Compound	System	Theory	Remark	N↑ − N↓ summed over all Al atoms [electrons]	N↑ − N↓ summed over all H atoms [electrons]	N↑ − N↓ summed over all O atoms [electrons]
theta-Al2O3	(V_O + H_i) complex, q = 0, S = 1/2, 3-fold coordinated O site with a mean Al–O distance of 1.79 Å, approximate Cs symmetry	HSE06	this charge is never the stable one	0.55	0.19	0.25